[HSE06 hybrid DFT] ordered GeTe0.875Se0.125 (space group R3m): n-type Fermi surface complexity factor Nv*K* from HSE06 = 1.2, HSE06 conduction-band effective mass in the light-mass direction = 0.12 mₑ, HSE06 electron effective mass along the heaviest direction = 0.45 mₑ, minimum same-k energy spacing from the lowest conduction band to the next near the conduction band minimum in HSE06 = 0.12 eV, assured electron complexity factor (HSE06) = 1.2, assured electron DOS mass mde calculated with the HSE06 hybrid functional = 0.26 mₑ
[HSE06 hybrid DFT] Ba2CaP2 (space group P21/c): n-type Fermi surface complexity factor Nv*K* from HSE06 = 2.2, HSE06 conduction-band effective mass in the light-mass direction = 0.55 mₑ, HSE06 electron effective mass along the heaviest direction = 2.83 mₑ, minimum same-k energy spacing from the lowest conduction band to the next near the conduction band minimum in HSE06 = 0.15 eV, assured electron complexity factor (HSE06) = 2.2, assured electron DOS mass mde calculated with the HSE06 hybrid functional = 1.96 mₑ
[HSE06 hybrid DFT] ordered In0.25Al0.75P (space group P-43m): n-type Fermi surface complexity factor Nv*K* from HSE06 = 2.6, HSE06 conduction-band effective mass in the light-mass direction = 0.44 mₑ, HSE06 electron effective mass along the heaviest direction = 0.44 mₑ, minimum same-k energy spacing from the lowest conduction band to the next near the conduction band minimum in HSE06 = 0.01 eV, assured electron complexity factor (HSE06) = 2.6, assured electron DOS mass mde calculated with the HSE06 hybrid functional = 0.83 mₑ